First-principles data

Formula, Space group, System, Method, Result
fluorite-type CoSi2, Fm-3m, -, DFT-PBEsol, lowest optical phonon at the zone centre (negative if imaginary) 340.1 cm⁻¹
Ga2AsSb, Cm, -, PET-OMAD-S (machine-learned potential), lowest optical phonon at the zone centre (negative if imaginary) 47.55 cm⁻¹
HgZn₇Te₈, "P3m1, no. 156", -, Stillinger-Weber (force field), lowest optical phonon at the zone centre (negative if imaginary) 18.86 cm⁻¹
Ba2Li2CoO2Se2, I4/mmm, -, DFT-PBEsol, lowest optical phonon at the zone centre (negative if imaginary) 74.52 cm⁻¹
CaTiCu₂Ge, "I-4m2, no. 119", -, hybrid DFT (HSE06), lowest optical phonon at the zone centre (negative if imaginary) 115.2 cm⁻¹
Nb4Co3Ir, I4/mmm, "-4.5% uniaxial strain along [110], other dimensions held", hybrid DFT (HSE06), lowest optical phonon at the zone centre (negative if imaginary) 12.22 cm⁻¹
Pt₅In, "P-62m, no. 189", +1.6% (0001) biaxial strain, PET-OMat-S (machine-learned potential), lowest optical phonon at the zone centre (negative if imaginary) 64.92 cm⁻¹
IrRhAl₄, "C2/m, no. 12", -, DFT-PBEsol, lowest optical phonon at the zone centre (negative if imaginary) 109.4 cm⁻¹
HgHfCl₆, "R-3, no. 148", "under uniaxial strain of +4.5% in the [0001] direction, other dimensions fixed", DFT (r2SCAN), lowest optical phonon at the zone centre (negative if imaginary) 43.24 cm⁻¹; mean electronic relative permittivity 4.019; long-wavelength refractive index (mean over directions) 2.005; birefringence (extraordinary less ordinary index) 0.086
Cd2Hg2SSe2Te, Amm2, -, DFT-PBEsol, lowest optical phonon at the zone centre (negative if imaginary) 16.64 cm⁻¹
Lu₂TaBiO₈, "C2, no. 5", -, DFT (r2SCAN), lowest optical phonon at the zone centre (negative if imaginary) 84.31 cm⁻¹; mean electronic relative permittivity 5.046; long-wavelength refractive index (mean over directions) 2.246
Sb3GaN4, P3m1, -, N12, lowest optical phonon at the zone centre (negative if imaginary) 49.39 cm⁻¹
Sr₃TiAl₂O₉, "P-3m1, no. 164", +1% (0001) biaxial strain, DFT (r2SCAN), lowest optical phonon at the zone centre (negative if imaginary) 130.6 cm⁻¹
Mg₆NiPtPd₄, "I4/mmm, no. 139", uniaxially strained by -0.8% along [001], DFT-PBEsol, lowest optical phonon at the zone centre (negative if imaginary) 83.27 cm⁻¹
SbAuNiSn, "P3m1, no. 156", -, DFT-PBEsol, lowest optical phonon at the zone centre (negative if imaginary) 78.15 cm⁻¹; resistivity from phonons at 300 K (in the basal plane) 9.938 μΩ cm; resistivity from phonons at 300 K (along c) 19.03 μΩ cm; electron-phonon coupling constant λ 0.349; electrons' mean free path at 300 K 10.52 nm
NaKAuP, Ama2, -, DFT-PBEsol, lowest optical phonon at the zone centre (negative if imaginary) 50.37 cm⁻¹